Interstitial H (Hᵢ) in c-BAs (neutral, 1 unpaired electron) was studied in r²SCAN + T-matrix and Boltzmann transport (remark: this method missed its lab check; leaves out scattering by the defect's spin or reorientation; rough, as an atom is too loosely held to be harmonic), where its defect concentration at which κ_latt(300 K) is 10% below its defect-free value equals 7.5e+17 per cm³ and its defect concentration at which κ_latt(300 K) is 50% below its defect-free value equals 8.4e+18 per cm³.
Within r²SCAN + T-matrix and Boltzmann transport, Mn substituting for Al (MnAl) in sapphire (Al₂O₃) (charge +1, 3 unpaired electrons, no free-carrier scattering, averaged over directions) (remark: this method missed its lab check on dopants that give free carriers; the defect's scattering is probably a little low; leaves out scattering by the defect's spin or reorientation) is found to have a defect concentration at which κ_latt(300 K) is 10% below its defect-free value of 1.3e+20 per cm³.